First-principles data

| Compound | Case | Functional | Remark | Shortest O–Al bond length between adsorbate and surface [Å] | Shortest C–Cu bond length between adsorbate and surface [Å] | Shortest C–Al bond length between adsorbate and surface [Å] | Shortest F–Al bond length between adsorbate and surface [Å] | max. O-C bond length (adsorbate) [Å] | Length of the longest C-C bond within the adsorbed species [Å] |
|---|---|---|---|---|---|---|---|---|---|
| hfac adsorbed on Al/Cu-terminated θ-CuAl2(101) | hfac: hexafluoroacetylacetonate | rev-vdW-DF2 | the surface itself rearranges | 1.87 | 2.13 | 2.08 | 2.28 | 1.48 | 1.52 |